DFT results

Li2SiO3 in C2/m by HSE06 → computed band gap E_g 8.91 eV
AlBe₂F₇ in R3̄, No. 148 by DD-r2SCANH → computed band gap E_g 15.34 eV
P2O5 in I213 by DD-r2SCANH → computed band gap E_g 11.03 eV; vs experiment: P2O5 (amorphous): optical gap = 8.6 eV (UV absorption edge)
(ClO2F)(ClF) in P1 by r2SCAN+rVV10 → computed band gap E_g 2.17 eV
RuLiF₄ in I4₁md, No. 109 by HSE06 → computed band gap E_g 2.66 eV
cubic SrCsCl₃ in Pm3̄m, No. 221, start: r²SCAN by GW (G₀W₀@r2SCAN) → computed band gap E_g 8.22 eV
Mg2Rh2Zn3Pb in P63/mmc, no spin by r2SCAN → computed band gap E_g 0.00 eV
NbFeMnO₆ in R3, No. 146 by r2SCANh → computed band gap E_g 2.95 eV